Formula  Symmetry  Theory  Result  measured
KAl3(SO4)2(OH)6  R-3m  r2SCAN  crystal cohesive energy 4.72 eV atom⁻¹  -
apatite Ca5(PO4)3F  -  PBE0  bulk elastic modulus 88 GPa  bulk modulus = 94 GPa (fluorapatite, mineral, ultrasonic)